a-TiSi2O6, one Ar atom by PBE0-D3(BJ) on r2SCAN+rVV10 geometries (remark: not checked against measurements; a learned potential made the glass; in some cells counted from a lower form of the glass) → barrier to diffusion (highest point of the easiest path through the glass, relative to the lowest site, median over 5 cells) 1.64 eV
a-La2Si2O7, one H2O molecule, at one cell's bottleneck, in a ring of 3 La, 1 Si and 4 O atoms, centred 1.66 Å from the nearest atom of the undisturbed glass, closest contact H to O 1.40 Å by PBE0-D3(BJ) on r2SCAN+rVV10 geometries (remark: not checked against measurements; a learned potential made the glass; bonds of the glass change; for the intact gas, which may also react with the glass; a lower site may be missing) → barrier to diffusion (highest point of the easiest path through the glass, relative to the lowest site) 1.74 eV